Simulation summary

[r²SCAN+rVV10//rev-vdW-DF2] reaction ScCp2Cl(g) + 8/3 SiH3Cl(g) → ScSi(s) + 1/6 SiCl4(g) + 2 CpH(g) + 3/2 SiCl2(g) + 3 H2(g) (remark: this method missed its lab check, putting depositions too far uphill): electronic contribution to the reaction energy = 4.40 eV, thermodynamic driving force as ΔG of reaction at 200 °C, each gas at 1 bar = 2.46 eV, thermodynamic driving force as ΔG of reaction at 300 °C, each gas at 1 bar = 2.09 eV, thermodynamic driving force as ΔG of reaction at 400 °C, each gas at 1 bar = 1.71 eV
[RPBE//rev-vdW-DF2] reaction Cu(hfac)(cod)(g) + 4 O2(g) + 5/3 NH3(g) → Cu(s) + cod(g) + 5 CO2(g) + 5/6 N2(g) + 6 HF(g), cod: 1,5-cyclooctadiene, hfac: hexafluoroacetylacetonate (remark: this method missed its lab check, putting depositions too far uphill): electronic contribution to the reaction energy = -19.05 eV, thermodynamic driving force as ΔG of reaction at 200 °C, each gas at 1 bar = -23.53 eV, thermodynamic driving force as ΔG of reaction at 300 °C, each gas at 1 bar = -24.41 eV, thermodynamic driving force as ΔG of reaction at 400 °C, each gas at 1 bar = -25.30 eV